Calculated properties

Within r2SCAN+rVV10, C6H7NS [Pc] is found to have a theoretical direct gap E_g^dir of 2.92 eV.
lithium aluminium chloride [P21/c] was studied in DFT-HSE06, where its theoretical direct gap E_g^dir equals 7.10 eV and its bandgap calculated with spin–orbit coupling (SOC) equals 7.07 eV.
Within DFT-r2SCAN, LaMgInGe2 [P3m1] is found to have a theoretical direct gap E_g^dir of 0.39 eV.
Within DFT-HSE06, CsAg2F7 [C2/c] is found to have a theoretical direct gap E_g^dir of 3.09 eV and a bandgap calculated with spin–orbit coupling (SOC) of 3.03 eV.
Within DFT-HSE06, Li5PtO4 [P-1] is found to have a theoretical direct gap E_g^dir of 1.51 eV.
Within DFT-r2SCAN, strontium aluminum tantalate [P4/mmm] is found to have a theoretical direct gap E_g^dir of 2.11 eV and a bandgap calculated with spin–orbit coupling (SOC) of 1.48 eV.
pseudo-scheelite caesium perrhenate was studied in DFT-r2SCAN, where its theoretical direct gap E_g^dir equals 4.97 eV and its bandgap calculated with spin–orbit coupling (SOC) equals 4.91 eV.
Within DFT-HSE06, InAm2SbO7 [Imma] is found to have a theoretical direct gap E_g^dir of 2.18 eV.
Cs2AgCeBr6 [Fm-3m] was studied in DFT-HSE06, where its theoretical direct gap E_g^dir equals 4.68 eV.
SmGdO2Cl2 [P4mm] was studied in DFT-HSE06 (remark: 4f levels left out), where its theoretical direct gap E_g^dir equals 6.21 eV.
Rb3ScV2O8 [P-3m1] was studied in DFT-HSE06, where its theoretical direct gap E_g^dir equals 4.83 eV and its bandgap calculated with spin–orbit coupling (SOC) equals 4.71 eV.
LiAgPuCl6 [P-31c] was studied in DFT-HSE06, where its theoretical direct gap E_g^dir equals 1.99 eV.